{"compound": "polar orthorhombic (Pca21) ZrO2 with Y on 6.25% of the cation sites and F on 3.12% of the anion sites", "system": "stress-free, one quasi-random Zr30Y2O62F2 cell, uniform polarization reversal with oxygen crossing the cation planes, through Pbcm", "method": "DFT-PBEsol", "remark": "not checked against measurements", "transition-state energy for polarization switching, relative to the initial polar state [meV per formula unit]": 131.6, "energy difference between the reversed and initial states at fixed dopant positions [meV per formula unit]": 0.0, "switched charge density along c divided by two (Ps) [μC cm⁻²]": 64.5}
{"compound": "amorphous oxide with a metal composition of In:Ga:Zn = 1:1:2", "system": "Zn atom (neighbours O at 1.84, 1.85 and 2.01 Å; nearest metal In at 2.95 Å; 2.48 Å from the defect) at an O vacancy (charge +1; the missing O was bonded to 1 In, 1 Ga and 2 Zn; nearest metals In at 1.6 Å, Zn at 2.3 Å, Zn at 2.5 Å, Ga at 2.7 Å and Zn at 3.5 Å)", "method": "HSE06 on r²SCAN geometries", "remark": "not checked against measurements; a learned potential made the glass; the isotropic part lacks core polarization; this form is never the stable one in HSE06", "isotropic ⁶⁷Zn hyperfine coupling constant [MHz]": -18.6, "⁶⁷Zn hyperfine tensor eigenvalue closest to zero [MHz]": -11.1, "intermediate-magnitude principal component of the zinc-67 hyperfine interaction [MHz]": -19.0, "⁶⁷Zn hyperfine principal value (largest in magnitude) [MHz]": -25.8}
{"compound": "gaseous c-C4H2F4⁻", "system": "doublet, anion of: 3,3,4,4-tetrafluorocyclobutene", "method": "ωB97X-D3(BJ)", "sum of Hirshfeld atomic charges within each CH group [e]": -0.25, "Hirshfeld charge on each C atom that bears no H [e]": 0.05, "net charge on each F atom from Hirshfeld population analysis [e]": -0.15, "Hirshfeld spin population of each CH fragment": 0.43, "Hirshfeld spin population on each C atom that bears no H": 0.05, "Hirshfeld spin population per F atom": 0.01}
{"compound": "SiO₂ (amorphous)", "system": "one Ne atom", "method": "transition-state theory on rev-vdW-DF2 on r²SCAN+rVV10 geometries", "remark": "not checked against measurements; a learned potential made the glass; uncertain by an order of magnitude or more", "base-10 logarithm of the dilute-gas permeability P in mol/(m s Pa) at 25 °C, median across 5 cells": -21.0, "base-10 logarithm of the dilute-gas permeability P in mol/(m s Pa) at 200 °C, median across 5 cells": -18.3, "base-10 logarithm of the dilute-gas permeability P in mol/(m s Pa) at 400 °C, median across 5 cells": -16.9, "base-10 logarithm of the dilute-gas permeability P in mol/(m s Pa) at 900 °C, median across 5 cells": -15.5}